Computed values

Calculations on Bi substituting for V (site 2 of 2) in Mo2V2S3Se5 in Pm (1 in 4) with HSE06+D3(BJ) (remark: doubtful) yield a net spin magnetisation per cell of 2.502 μB.
Calculations on the neutral V_O defect (next to 4 Nb) in Nb6Mn3O11 in P-3m1 (40 atoms per supercell) with r²SCAN (remark: not the ground state; doubtful: the moment doesn't fit the electron count, so bands are partly filled on this k-mesh) yield a net spin magnetisation per cell of 29.88 μB and a maximum spin magnetic moment on a single atom of 4.339 μB.